Computed values

1T-zirconium disulfide (space group P-3m1) / r2SCAN+D4 / vacuum potential step across an isolated monolayer 0.00 eV
InGeSe (space group R-3m) / r2SCAN+rVV10 / vacuum potential step across an isolated monolayer 0.00 eV
Bi<sub>4</sub>Se<sub>3</sub>S<sub>3</sub> (space group Pmc2<sub>1</sub>) / r2SCAN+D4 / vacuum potential step across an isolated monolayer 0.09 eV
orthorhombic silicon diarsenide (space group Pbam) / r2SCAN+D4 / vacuum potential step across an isolated monolayer 0.00 eV